Crystal	Symmetry	Case	Theory	Remark	Result
Pr₂SnS₅	Pbam, orthorhombic	at 600 K	DFT-r2SCAN	-	a-axis lattice thermal conductivity 0.74 W/(m K); phonon thermal conductivity along b 1.0 W/(m K); lattice thermal conductivity κl in the c direction 1.5 W/(m K)
La₂AgP₂O	C2/m, monoclinic	at 300 K	DFT-r2SCAN	-	phonon thermal conductivity 2.8 W/(m K); lattice thermal conductivity κ_pure of isotopically pure material 2.8 W/(m K); κph with boundary scattering for 100 nm grains 2.0 W/(m K); phonon thermal diffusivity 1.6 mm²/s; heat capacity at constant volume (Cv) 1.79 MJ/(m³ K); heat-capacity-weighted anharmonic phonon linewidth as a percentage of frequency 2.2
SrV₄O₉	P4/n, tetragonal	at 300 K	r2SCAN+U	-	phonon thermal conductivity 7.1 W/(m K); lattice thermal conductivity κ_pure of isotopically pure material 7.1 W/(m K); κph with boundary scattering for 100 nm grains 4.4 W/(m K); phonon thermal diffusivity 3.1 mm²/s; heat capacity at constant volume (Cv) 2.29 MJ/(m³ K); heat-capacity-weighted anharmonic phonon linewidth as a percentage of frequency 1.3
Al₂S₃	I4₁/amd, tetragonal	at 300 K	DFT-r2SCAN	-	phonon thermal conductivity 6.1 W/(m K); lattice thermal conductivity κ_pure of isotopically pure material 6.1 W/(m K); κph with boundary scattering for 100 nm grains 3.6 W/(m K); phonon thermal diffusivity 3.2 mm²/s; heat capacity at constant volume (Cv) 1.90 MJ/(m³ K); heat-capacity-weighted anharmonic phonon linewidth as a percentage of frequency 1.5
Sc₄In₂O₉	P-3c1, trigonal	at 600 K	DFT-r2SCAN	-	phonon thermal conductivity 4.7 W/(m K); lattice thermal conductivity κ_pure of isotopically pure material 4.7 W/(m K); κph with boundary scattering for 100 nm grains 3.4 W/(m K); phonon thermal diffusivity 1.5 mm²/s; heat capacity at constant volume (Cv) 3.21 MJ/(m³ K); heat-capacity-weighted anharmonic phonon linewidth as a percentage of frequency 3.8
La₂ThS₅	Pnma, orthorhombic	at 300 K	DFT-r2SCAN	-	phonon thermal conductivity 2.4 W/(m K); lattice thermal conductivity κ_pure of isotopically pure material 2.4 W/(m K); κph with boundary scattering for 100 nm grains 1.6 W/(m K); phonon thermal diffusivity 1.5 mm²/s; heat capacity at constant volume (Cv) 1.58 MJ/(m³ K); heat-capacity-weighted anharmonic phonon linewidth as a percentage of frequency 2.1
Cu₂Cr₃SnS₈	R-3m, rhombohedral	at 600 K	DFT-r2SCAN	metallic, and in good metals electrons carry most of the heat; the lattice part leaves out scattering by electrons, so may be too high	phonon thermal conductivity 5.7 W/(m K); lattice thermal conductivity κ_pure of isotopically pure material 5.8 W/(m K); κph with boundary scattering for 100 nm grains 2.9 W/(m K); phonon thermal diffusivity 2.6 mm²/s; heat capacity at constant volume (Cv) 2.24 MJ/(m³ K); heat-capacity-weighted anharmonic phonon linewidth as a percentage of frequency 2.5
ε-Ag₂V₄O₁₁	-	at 300 K	DFT-r2SCAN	-	a-axis lattice thermal conductivity 1.1 W/(m K); phonon thermal conductivity along b 3.0 W/(m K); lattice thermal conductivity κl in the c direction 1.1 W/(m K)
La2GaSbO7	Imma	at 600 K	DFT-r2SCAN	-	a-axis lattice thermal conductivity 1.8 W/(m K); phonon thermal conductivity along b 2.1 W/(m K); lattice thermal conductivity κl in the c direction 1.9 W/(m K)
Ca₂CoTeO₆	P2₁/c, monoclinic	at 300 K	r2SCAN+U	-	a-axis lattice thermal conductivity 4.9 W/(m K); phonon thermal conductivity along b 4.8 W/(m K); lattice thermal conductivity κl in the c direction 5.1 W/(m K)
ordered Rb₀.₅K₁.₅AuAs	Pm, monoclinic	at 300 K	r2SCAN+rVV10	-	phonon thermal conductivity 0.92 W/(m K); lattice thermal conductivity κ_pure of isotopically pure material 0.92 W/(m K); κph with boundary scattering for 100 nm grains 0.74 W/(m K); phonon thermal diffusivity 0.67 mm²/s; heat capacity at constant volume (Cv) 1.37 MJ/(m³ K); heat-capacity-weighted anharmonic phonon linewidth as a percentage of frequency 4.0
AuRhS2	C2/c	at 300 K	DFT-r2SCAN	-	a-axis lattice thermal conductivity 10 W/(m K); phonon thermal conductivity along b 14 W/(m K); lattice thermal conductivity κl in the c direction 13 W/(m K)
brannerite-type CdV2O6	C2/m	at 600 K	DFT-r2SCAN	-	a-axis lattice thermal conductivity 1.8 W/(m K); phonon thermal conductivity along b 4.1 W/(m K); lattice thermal conductivity κl in the c direction 1.9 W/(m K)
ordered Rb₁.₅K₀.₅S	P-4m2, tetragonal	at 300 K	r2SCAN+rVV10	-	a-axis lattice thermal conductivity 2.1 W/(m K); phonon thermal conductivity along b 2.1 W/(m K); lattice thermal conductivity κl in the c direction 1.9 W/(m K)
orthorhombic CaGeO₃ perovskite	-	at 300 K	DFT-r2SCAN	-	phonon thermal conductivity 8.8 W/(m K); lattice thermal conductivity κ_pure of isotopically pure material 8.9 W/(m K); κph with boundary scattering for 100 nm grains 6.2 W/(m K); phonon thermal diffusivity 2.9 mm²/s; heat capacity at constant volume (Cv) 3.05 MJ/(m³ K); heat-capacity-weighted anharmonic phonon linewidth as a percentage of frequency 2.1
LaNiTeO6	C2	at 600 K	r2SCAN+U	-	phonon thermal conductivity 3.2 W/(m K); lattice thermal conductivity κ_pure of isotopically pure material 3.2 W/(m K); κph with boundary scattering for 100 nm grains 2.7 W/(m K); phonon thermal diffusivity 1.1 mm²/s; heat capacity at constant volume (Cv) 2.90 MJ/(m³ K); heat-capacity-weighted anharmonic phonon linewidth as a percentage of frequency 3.3